- Mo3B2 [P4/mbm, No. 127], neutral interstitial B (B_i), 30-atom cell: r2SCAN+D3(BJ) density of states within about 0.4 eV of the Fermi level 0.486 states/eV per atom
- Ta2TiC3 [P-3m1], (10-10) surface, 10.8 Å film: DFT-PBEsol surface energy 4.14 J/m2
- CdSnF6 [R-3], Sb substituting for Sn, under +3% of biaxial strain in the (0001) plane, 1 in 4: DFT-PBE net spin moment of the cell 0.926 μB, largest spin moment on one atom 0.140 μB
- marcasite-type RuSb2, Sn substitutional on Sb (Sn_Sb), 25% Sn: DFT-PBE lattice constant a 6.124 Å, lattice constant b 6.712 Å, lattice constant c 3.214 Å, mean distance from the doped site to its 6 nearest neighbours 2.925 Å, change in volume per atom 1.004 %
- YSc2In2N5 [C2/m], (100) surface, 9.5 Å film: rVV10 work function 5.26 eV
- (11-20) wurtzite AlAs surface [P63mc, No. 186], 12.0 Å film: PW91 electron affinity 3.88 eV; vs lab value: AlAs (F-43m): electron affinity = 3.5 eV (approximate value)
- TiSnO4 [Cmmm, No. 65]: DFT-PBE lattice constant a 6.703 Å, lattice constant b 6.728 Å, lattice constant c 3.095 Å, density 5.487 g/cm³, mean distance to the nearest neighbour 2.000 Å, shortest distance between two atoms 1.987 Å
- zincblende GeC: MACE-MPA-0+D3(BJ) (machine-learned potential) longitudinal speed of sound in a polycrystal 7.525 km/s, transverse speed of sound in a polycrystal 4.391 km/s, elastic Debye temperature 631.3 K
- Cd2ZnHgSSe3 [Pm]: DFT-r2SCAN calculated band gap 0.76 eV
- Na3SbS4 [I-43m], (001) surface, 10.7 Å film: DFT (LDA) electron affinity 4.16 eV
- ZrTaN2 [C2/m], (010) surface, 4.6 Å film: DFT-PBEsol work function 3.84 eV
- Sc3In2N5 [R-3m, No. 166]: DFT (LDA) energy of formation -1.34 eV/atom
- LiSbSe2 [P21/m, No. 11]: DFT-PBE lattice constant a 5.797 Å, lattice constant b 5.746 Å, lattice constant c 5.948 Å, density 4.808 g/cm³, mean distance to the nearest neighbour 2.661 Å, β of the conventional cell 92.17 °
- rocksalt HfN, O substitutional on N (O_N), 1 in 16: DFT-PBE substitution energy -0.92 eV
- Li2AgIn2 [R3m, No. 160], neutral Li antisite on the In site (Li_In) (next to 4 Ag, 3 In and 7 Li), 35-atom cell, from the pure elements: PET-OMAD-S (machine-learned potential) defect formation energy -0.25 eV
- (001) orthorhombic Ti3Sn surface, 7.0 Å film: r2SCAN+rVV10 density of states within about 0.2 eV of the Fermi level 1.616 states/eV per atom
- BePbP2 [R3m]: PET-OMAD-S (machine-learned potential) volume 20.6 Å³/atom
- TiPdGe [P-62m]: PET-OMat-S (machine-learned potential) energy of formation -0.67 eV/atom
- Zr2TiN3 [P-3m1, No. 164], F substitutional on N (F_N) (next to 3 Ti and 3 Zr), 8.33% F: MS2 density of states within about 0.4 eV of the Fermi level 0.392 states/eV per atom
- Ga4C3 [R-3m]: DFT-PBE (remark: doubtful: the gap is so narrow that the bands may be inverted) hole mass (harmonic mean over directions) 0.361 m_e
- In2Ga4P3Sb3 [Pmm2, No. 25], Sn substitutional on In (Sn_In), 1 in 4: r2SCAN+SOC (remark: doubtful: it includes the strain energy of another functional's geometry) substitution energy 1.08 eV
- AgCuIn4 [I422, No. 97], neutral In antisite on the Cu site (In_Cu), 24-atom cell: DFT-PBEsol (remark: doubtful) density of states within about 0.4 eV of the Fermi level 0.374 states/eV per atom
- A15 Nb3Ga, W substitutional on Nb (W_Nb), 1 in 24: optB88-vdW (remark: doubtful: it includes the strain energy of another functional's geometry) substitution energy 0.40 eV
- Tl3VSe3S [R3m, No. 160]: MACE-MPA-0 (machine-learned potential) energy of formation -0.57 eV/atom
- (001) MnP-type MoAs surface, 12.8 Å film: PW91 density of states within about 0.2 eV of the Fermi level 0.760 states/eV per atom
- WSSe [Pm], sheet, 1 layer: optB88-vdW (remark: doubtful) ionization energy 5.21 eV
- Mg3ZnTe4 [P63mc]: PET-MAD-S 1.6 (machine-learned potential) volume 32.4 Å³/atom
- AlB5N3P3 [Cm, No. 8], neutral N antisite on the P site (N_P) (site 2 of 3), 36-atom cell: PBE+D3(BJ) mean outward shift of the defect site's first shell of neighbours -0.243 Å, largest shift of a host atom 0.355 Å
- HfO2 [P42/nmc], (100) surface, 5.4 Å film: PW91 ionization energy 4.74 eV
- PbZrO3 [P4mm]: DFT-PBE lattice constant a 4.164 Å, lattice constant c 4.318 Å, density 7.684 g/cm³, mean distance to the nearest neighbour 2.150 Å, mean distance from Zr to its nearest neighbour 1.979 Å; vs lab value: PbZrO3 (Pbam): density = 8.3 g/cm³
- In2ScGaAl4O12 [P1, No. 1]: SevenNet-0 (machine-learned potential) energy of formation -2.47 eV/atom
- (100) SnSi3 surface [Pmma, No. 51], 7.9 Å film, hydrogen-capped: DFT-PBEsol calculated band gap 0.86 eV